Calculated properties

Formula & Space group & Functional & Remark & ΔHf [eV per atom] \\
\hline
La2ScTi & Pmm2, orthorhombic & PBE+rVV10L & doubtful: it includes the strain energy of another functional's geometry & 0.33 \\